First-principles data

Q: What does DD-r2SCAN give for Ti on Hf's site in HfZrO4 (Pc) (net spin 0 μB at charge 0 and 1 μB at charge -1) (remark: the host also self-traps holes; such values missed their lab check)?
A: The E_em for hole capture at q = -1 (vertical, if radiative) is 2.87 eV and the vertical absorption energy for exciting a valence band electron to the defect at charge 0 is 5.13 eV.

Task: estimate the LAK on r2SCAN geometries result for an O atom (bonded to 1 Ga and 3 Zn; 3.50 Å from the defect) at an O vacancy (charge +2; the missing O was bonded to 4 Zn; nearest metals Zn at 2.4 Å, Zn at 2.8 Å, Zn at 3.0 Å, Zn at 3.1 Å and Ga at 3.6 Å) in amorphous mixed oxide of indium, gallium and zinc in the atomic proportions 1:3:6 (remark: such values missed their lab check; a learned potential made the glass; includes a lasting rearrangement of the glass).
Answer: C_Q(¹⁷O) -2.37 MHz

Task: estimate the r2SCAN on r2SCAN+rVV10 geometries result for a Sn atom (in C6H18N3Sn; bonded to 3 N, and to O of the surface) of the adsorbed product of the step O-H* + Sn(NMe2)4 → O-Sn(NMe2)3* + HNMe2 on amorphous SiO2 with 4.1 OH per nm² (coverage 0.69 per nm²) (remark: one small patch, and a learned potential made the glass; the surface is metastable, as it has a lower form; the product may have lower forms).
Answer: ground-state Bader charge of Sn 2.16 e, Bader charge on core-ionised Sn, counting the hole's positive charge 2.37 e and change in adsorbate Bader electron population from the ground state to the core-hole state (overestimates electron transfer) 0.16

Q: What does HSE give for the N–Ge complex (N_Si–Ge_Si) in silicon (Si) (total magnetic moment 0 μB for q = +1 and 1 μB for q = 0)?
A: The donor level (+/0) above E_v is 0.33 eV and the donor ionization energy (+/0) is 0.81 eV.